- cadmium diiodide, sheet: HISS electron affinity 3.5 eV